{"compound": "W2C", "space_group": "P-31m", "system": "Ga on W's site", "method": "DFT-r2SCAN", "net Bader charge of gallium [e]": 0.77, "magnetic moment on the Ga atom [Bohr magnetons]": 0, "relaxation volume [Å3]": 0.2, "closest Ga-C contact [Å]": 2.17, "closest Ga-W contact [Å]": 2.66}
{"compound": "amorphous In-Ga-Zn-O (In:Ga:Zn = 3:1:2)", "system": "O atom (bonded to 2 In and 1 Zn; to 3 In and 1 Zn without the defect; 1.53 Å from the defect) at interstitial H (charge +1; as a hydroxyl; nearest metals Ga at 2.3 Å, In at 2.7 Å, In at 2.7 Å, In at 2.9 Å and In at 2.9 Å)", "method": "LAK on r2SCAN geometries", "remark": "such values missed their lab check; a learned potential made the glass; includes a lasting rearrangement of the glass", "C_Q(¹⁷O) [MHz]": 2.60}